Computed values

Substitutional Ba on the Sr site in Sr2PdCuAs2 (strontium palladium copper arsenide) in P-6m2, hexagonal (1 in 8) was studied in HSE06, where its ΔE_sub equals 0.13 eV.
Within PBEsol, a neutral vacancy on the Y sublattice in MgYPt2 intermetallic in Fm-3m, cubic (32-atom cell) is found to have a N(E) within ~0.4 eV of E_F of 0.408 states/eV per atom.